* CsCuCdSeS (C2/m): r2SCAN (remark: doubtful: the cell and its end members may not have kept one structure) ΔH_mix relative to CsCuCdSe2 (Cmme) and CsCuCdS2 (Cmme) 2.858 meV/atom